DFT results

Calculations on CsTaSe<sub>3</sub> (Cmc2<sub>1</sub>) with hybrid DFT (HSE06) yield a computed min. direct gap of 0.72 eV. With r2SCAN+rVV10, we obtain for Mg<sub>2</sub>BiI (I-42d) a theoretical density of 4.34 g/cm3, an E<sub>compound</sub> − E<sub>competing</sub> phases of 156 meV per atom and a cohesive energy E<sub>c</sub> of 2.40 eV/atom. With DFT (r2SCAN), we obtain for PbBiF5 (Pm) a theoretical density of 7.56 g/cm3, an E<sub>compound</sub> − E<sub>competing</sub> phases of 51 meV per atom and a cohesive energy E<sub>c</sub> of 3.91 eV/atom. Calculations on SnS, doped with 10^20.4 cm⁻³ Na and 10^20.5 cm⁻³ Sb, grown at 700 °C with anion share 1 and 10^−2.5 bar of hydrogen, annealed at 275 °C with VASP (PBEsol with hybrid band edges) (remark: hydrogen from H2 or its compound with the anion, whichever gives it the lower chemical potential) yield a common logarithm of the number of holes per cubic centimeter of 19.81, a thermal ionisation energy of the acceptor of 0.00140 eV, a log10 of the solid solubility limit in atoms/cm³ of 20.78 and a dopant supersaturation of -0.0961 eV. Calculations on vanadium diantimonide(101) (I4/mcm) with DFT (PBE) yield a surface energy σ of 0.64 J m⁻². With our DFT code (r2SCAN), we obtain for Bi incorporated in Si(001) at ε = +1.3% under Cl exposure with Δμ(Cl) = −0.23 eV a specific surface energy of 0.619 J m⁻², a clearing chemical potential of -1.01 eV, an average surface stress τ<sub>avg</sub> of 0.304 N/m, a distance in chemical potential to a phase boundary of 0.78 eV and an E<sub>seg</sub> of -1.93 eV. Calculations on MoSe<sub>2</sub>:Nb (N_Nb = 10^20.6 cm⁻³, T<sub>growth</sub> = 1100 °C, anion share = 0.7) with VASP (PBEsol) yield a common logarithm of the number of holes per cubic centimeter of 20.60, a thermal ionisation energy of the acceptor of 0.0840 eV, a log10 of the solid solubility limit in atoms/cm³ of 21.17 and a dopant supersaturation of -0.406 eV. Calculations on BaRuGe (P4/nmm) with DFT (PBE) yield a theoretical density of 6.15 g/cm3, an E<sub>compound</sub> − E<sub>competing</sub> phases of -14 meV per atom, a cohesive energy E<sub>c</sub> of 4.56 eV/atom and a density of states at the Fermi level of 0.42 per eV per atom.